compound & space group & functional & remark & result \\
\hline
EuZnH$_{4}$ & Pnma & r2SCAN & - & m$_{e}$* (DOS) 1.4 m_0; effective density of states in the conduction band at room temperature 4.1e+19 cm⁻³; energy of the next same-spin conduction band above the lowest conduction band 0.00 eV; ΔE from CBM to opposite-spin CBM 0.22 eV; effective mass (holes) 13 m_0; valence-band density-of-states effective mass 15 m_0 \\
LaNb$_{6}$Sn$_{5}$ & R$\bar{3}$m & r2SCAN & - & lightness in the CIE L*a*b* color space 75; colour parameter a* 2; b* (CIELAB color) -1; chroma in the CIE L*a*b* colour space 2 \\
La$_{6}$Rh$_{2}$IrPt & R3 & r2SCAN & - & volume-specific absorption cross-section σ$_{abs}$/V of a small sphere in H₂O (400–700 nm) 15 μm²/μm³; volume-specific absorption cross-section σ$_{abs}$/V of a small sphere in H₂O (700–1350 nm) 6.1 μm²/μm³ \\
Mg$_{3}$ZrPt$_{4}$ & Pmma & r2SCAN & - & Re(ε) at 633 nm -4.5; absorptive part ε$_{2}$ of the complex permittivity for 633 nm light 20 \\
CuInZrS$_{3}$ & P2$_{1}$/m & r2SCAN & - & mean Bader basin volume V$_{Bader}$ of Cu 12.2 Å3; mean Bader basin volume V$_{Bader}$ of In 28.0 Å3; mean Bader basin volume V$_{Bader}$ of Zr 12.4 Å3; mean Bader basin volume V$_{Bader}$ of S 26.5 Å3 \\
Sr$_{2}$MnGaS$_{5}$ & P1 & r2SCAN & - & m$_{h}$ at 15° to the (001) plane normal 11 m_0; hole effective mass m$_{h}$* at 19° from [010] 14 m_0; effective hole mass along a direction tilted 15° from the normal to the b–c plane 23 m_0 \\
TiCuAgZn & F$\bar{4}$3m & r2SCAN & - & lightness in the CIE L*a*b* color space 70; colour parameter a* 7; b* (CIELAB color) 3; chroma in the CIE L*a*b* colour space 8 \\
Y2NiPd & P21/m & r2SCAN & - & cell volume per atom 21.2 Å3/atom \\
MgO6H12I8 & P-1 & r2SCAN+rVV10 & - & mean Bader basin volume V$_{Bader}$ of Mg 4.5 Å3; mean Bader basin volume V$_{Bader}$ of O 18.7 Å3; mean Bader basin volume V$_{Bader}$ of H 2.6 Å3; mean Bader basin volume V$_{Bader}$ of I 45.5 Å3 \\
Y2MnPt3Ga4 & P-4m2 & r2SCAN & - & n(Y 4d) per atom summed over filled states 1.9; centre of gravity of the occupied Y 4d states with respect to the Fermi energy -2.62 eV; n(Mn 3d) per atom summed over filled states 5.5; centre of gravity of the occupied Mn 3d states with respect to the Fermi energy -3.11 eV; n(Pt 5d) per atom summed over filled states 9.0; centre of gravity of the occupied Pt 5d states with respect to the Fermi energy -3.80 eV \\
TiVAl2 & I4/mmm & r2SCAN & - & electric field gradient V$_{zz}$ at Ti 3.36 ×10²¹ V/m²; η$_{Q}$(Ti) 0.00; absolute value of the nuclear quadrupole coupling constant of titanium 20.1 MHz; highest nuclear quadrupole resonance frequency of titanium 4.30 MHz; electric field gradient V$_{zz}$ at V 1.44 ×10²¹ V/m²; η$_{Q}$(V) 0.00 \\
Y$_{2}$PdGe$_{3}$ & P6/mmm & r2SCAN & - & formation energy from the elements -0.88 eV atom⁻¹ \\
Zr$_{3}$CoAl$_{3}$Ge$_{2}$ & P$\bar{6}$2m & r2SCAN & - & plasma energy 2.81 eV; rms band velocity at the Fermi level 3.64 ×10⁵ m/s; ρλ 24.0 ×10⁻¹⁶ Ω m²; minimum plasma frequency 2.75 eV; Drude plasma energy (maximum over directions) 2.84 eV; product of bulk resistivity and mean free path (ρ$_{0λ}$) along the optimal axis 23.9 ×10⁻¹⁶ Ω m² \\
BaSr$_{7}$CoFe$_{7}$O$_{24}$ & R3m & r2SCAN+U & - & magnetic moment per atom 0.78 Bohr magnetons per atom \\
Rb$_{2}$AcPuS$_{4}$ & P2/m & r2SCAN+rVV10 & - & N$_{v}$ at room temperature 1.2e+20 cm⁻³; E(VB) − E(VB−1) in the spin channel of the valence-band maximum 0.00 eV; energy spacing ΔE between the α- and β-spin valence-band tops 1.58 eV \\
ZnAl$_{2}$VO$_{6}$ & C2/c & r2SCAN+U & - & local magnetic moment on V 0.75 Bohr magnetons \\
C2CuHf4Sn & P-6m2, No. 187 & r2SCAN & - & plasma energy 3.65 eV; rms band velocity at the Fermi level 3.43 ×10⁵ m/s; ρλ 14.5 ×10⁻¹⁶ Ω m²; minimum plasma frequency 2.66 eV; Drude plasma energy (maximum over directions) 4.05 eV; product of bulk resistivity and mean free path (ρ$_{0λ}$) along the optimal axis 12.3 ×10⁻¹⁶ Ω m² \\
Li$_{2}$ZrAs$_{2}$ & P$\bar{3}$m1 & r2SCAN & - & first-neighbor distance r(Li–As) 2.51 angstrom; first-neighbor distance r(Zr–As) 2.77 angstrom \\
CrRuP & Pnma & r2SCAN & - & E_above_hull 0.0 meV atom⁻¹; E$_{coh}$ per atom 5.02 eV atom⁻¹; ρ$_{calc}$ 7.63 g/cc \\
Sr$_{2}$Pd$_{2}$Sb & C2/c & r2SCAN+rVV10 & - & DOS at the Fermi level 0.40 per eV per atom \\
ZnInAlS4 & I-4 & r2SCAN & - & average QTAIM charge of Zn 0.96 e; average QTAIM charge of In 1.36 e; average QTAIM charge of Al 2.34 e; average QTAIM charge of S -1.16 e \\
NiAsP & P2$_{1}$3 & r2SCAN & - & n(P 3p) per atom summed over filled states 3.5; centre of gravity of the occupied P 3p states with respect to the Fermi energy -3.81 eV \\
YHf$_{2}$B$_{6}$ & P6/mmm & r2SCAN & metallic, and in good metals electrons carry most of the heat & electronic heat conductivity λ$_{e}$ at room temperature by the Wiedemann–Franz–Lorenz law 98 W/(m K); K/G 1.01; longitudinal wave speed c$_{L}$ 7.62 km s⁻¹; transverse acoustic velocity 4.98 km s⁻¹; average acoustic velocity 5.46 km s⁻¹; Debye temp. 740 K; minimum lattice thermal conductivity κ$_{min}$ 2.0 W/(m K) \\
Ti$_{3}$Nb$_{3}$Si$_{2}$ & R32 & r2SCAN & - & resistivity–mean free path product along the worst axis 11.5 ×10⁻¹⁶ Ω m²; degree of spin polarization of the current 11 % \\